PtAl2 in Fm-3m, fluorine trapped by the aluminum vacancy, F with 2 Al neighbors, one Pt vacates its site to form the antisite Pt_Al by RPBE on rescaled r²SCAN geometries (remark: not checked against measurements; a lower, broken-up form of the interstitial isn't counted) => interstitial F–vacancy binding energy without zero-point correction (positive = attractive) 0.88 eV, F–vacancy binding energy (relative to interstitial F, positive for attraction, with r2SCAN ZPE correction) 0.89 eV